DFT results

optB88-vdW gives monoclinic Y6Sc4InGaN12 in C2/m, No. 12 (remark: doubtful: it includes the strain energy of another functional's geometry) a ΔE_mix vs. P2/m Y3Sc2InN6 and P2/m Y3Sc2GaN6 of 1.066 meV atom⁻¹.